compound, space group, theory, result
Mo₄VTa₅, "P4/mmm, #123", r2SCAN, 5d orbital population per Ta atom (occupied states) 3.9; centroid of the occupied Ta 5d PDOS (E_F = 0) -2.06 eV; 3d orbital population per V atom (occupied states) 3.8; centroid of the occupied V 3d PDOS (E_F = 0) -1.56 eV; 4d orbital population per Mo atom (occupied states) 5.3; centroid of the occupied Mo 4d PDOS (E_F = 0) -2.01 eV
Y4P2Se, R-3m, r²SCAN+rVV10, 4d orbital population per Y atom (occupied states) 2.0; centroid of the occupied Y 4d PDOS (E_F = 0) -2.75 eV; 3p orbital population per P atom (occupied states) 3.9; centroid of the occupied P 3p PDOS (E_F = 0) -3.19 eV; 4p orbital population per Se atom (occupied states) 4.7; centroid of the occupied Se 4p PDOS (E_F = 0) -4.61 eV
NiP₂O₇, "P1̄, #2", r²SCAN+U, 3d orbital population per Ni atom (occupied states) 7.9; DOS-weighted average of E − E_VBM over occupied Ni 3d states -3.99 eV; 3p orbital population per P atom (occupied states) 1.1; DOS-weighted average of E − E_VBM over occupied P 3p states -5.34 eV; 2p orbital population per O atom (occupied states) 4.9; DOS-weighted average of E − E_VBM over occupied O 2p states -3.03 eV
Ag₂La₂O₂SeS, "P4mm, #99", r2SCAN, 4d orbital population per Ag atom (occupied states) 9.8; DOS-weighted average of E − E_VBM over occupied Ag 4d states -3.69 eV; 5d orbital population per La atom (occupied states) 1.2; DOS-weighted average of E − E_VBM over occupied La 5d states -3.22 eV; 4f orbital population per La atom (occupied states) 0.2; DOS-weighted average of E − E_VBM over occupied La 4f states -2.35 eV